Calculated properties

Interstitial Zn in alpha-TeO2 in P41212 was studied in r2SCAN, where its Bader charge of the Zn atom (defect charge -2) equals 1.16 e.